With MACE-MPA-0 (machine-learned potential), we obtain for Al1 Cu2 Ni1 (space group R3̄m, #166) (remark: without LO-TO splitting) a highest Γ-point phonon frequency of 314 1/cm.

Calculations on CoNi3Ge2Si2 (space group Pm) with rSCAN yield an electronic density of states near the Fermi level (within about 0.4 eV) of 0.317 states/eV per atom.

Calculations on theta-Al₂O₃(110) surface (8.5 Å thin film) with PET-MAD-S 1.6 (machine-learned potential) yield a surface energy σ of 2.2 J m-2. When Al2O3 (phase not stated) is measured, the mean surface energy is 0.905 J/m² (face).

Calculations on Ga2NP (space group Pmn21) with MACE-MPA-0 (machine-learned potential) yield a Debye temperature (elastic) of 361.1 K.